DFT results

YCrO3 (Pnma), (100) surface, ending in 2 O over Y
functional: r²SCAN+U
Cr magnetic moment (topmost sites, within atomic spheres): 2.27 Bohr magnetons

anatase TiO$_2$, aluminum interstitial migration, charge state +3
functional: CCSD(T) embedded in RPA+
remark: this method missed its lab check
migration energy barrier for 3D percolation: 1.08 eV

θ-CuAl2 (I4/mcm), dilute Si solute
functional: r²SCAN
remark: it replaces Cu; with a chemical potential of -0.48 eV for the replaced atom
solution energy referenced to the solute's elemental chemical potential: 0.47 eV

antifluorite Be$_2$C, lithium at an interstitial site, in the growth that favours it most
functional: r²SCAN with HSE06 band edges
defect formation energy ΔH$_D$,q (q = +1, E$_F$ = E$_V$): 1.72 eV
defect formation energy ΔH$_D$,q (q = 0, E$_F$ = E$_V$): 3.61 eV